First-principles data

Task: estimate the HISS result for one N atom replacing one O atom in amorphous In-Ga-Zn oxide (In:Ga:Zn atomic ratio 10:1:1) (O site, d(In–O) = 2.07, 2.10, 2.16 Å in the defect-free cell) (remark: a learned potential made the glass; not checked against measurements, and a related check on crystals missed; a single hole may be bound too weakly; one site in one model).
Answer: effective electron correlation energy (U) 1.53 eV

Task: estimate the r2SCAN with HSE06 band edges result for Al on a lattice site in silicon (at the chemical-potential limit giving the lowest formation energy, Δμ(Al) = 0 eV, Δμ(Si) = 0 eV (elemental references)) (remark: not checked against measurements).
Answer: formation energy in the 0 charge state with the Fermi level at the valence band maximum 1.29 eV, formation energy in the -1 charge state with the Fermi level at the valence band maximum 1.43 eV and defect formation energy with EF halfway between the VBM and CBM 0.86 eV